| compound | symmetry | system | method | remark | defect formation energy [eV] |
|---|---|---|---|---|---|
| BiSrS₂F | - | neutral F vacancy in a sheet, 20-atom supercell, referenced to the pure elements | DFT (r2SCAN) | doubtful | 5.41 |
| Si₆C₅Ge | No. 25 | neutral Ge self-interstitial, 48-atom supercell, referenced to the pure elements | DFT (PBEsol) | - | 4.70 |
| InAl2P3 | I-4m2 | neutral Al interstitial, 30-atom cell, from the pure elements | DFT (LDA) | - | 3.43 |
| MgSnP2 | I-42d | neutral Mg vacancy, 32-atom cell, from the pure elements | DFT (PBE) | doubtful | 3.97 |
| Si₄CGe₃ | No. 38 | neutral H interstitial, 32-atom supercell, referenced to the pure elements | MACE-MPA-0 (machine-learned potential) | - | -0.68 |
| GdNa₃Br₆ | No. 146 | neutral Na vacancy (site 1 of 3), 30-atom supercell, referenced to the pure elements | DFT (PBE) | - | 4.32 |
| lithium scandium oxide (LiScO₂) | No. 141 | neutral Sc vacancy, 32-atom supercell, referenced to the pure elements | MACE-MPA-0 (machine-learned potential) | - | 12.94 |
| Al₂In₄PSb₅ | No. 156 | neutral P on the In site (site 3 of 4), 36-atom supercell, referenced to the pure elements | MACE-MPA-0 (machine-learned potential) | - | 1.01 |